Calculated properties

Q: What does HSE06 give for As2S3 (#144)?
A: The calculated least direct gap is 2.42 eV.
In the lab, As2S3 (phase not stated) shows a smallest direct gap of 2.9 eV (single crystal, optical absorption and reflectivity).

Task: estimate the HSE06 result for Na2Si2O5 (P21/c).
Answer: calculated least direct gap 6.42 eV